{"formula": "CsAg2VSeS3", "sg": "#33", "xc": "r2SCAN+rVV10", "volume [Å³/atom]": 26.9}
{"formula": "half-Heusler HfIrSb", "xc": "HSE06 with spin-orbit coupling where it matters, averaged at 300 K, over all directions", "mean hole mass in HSE06 [mₑ]": 0.54}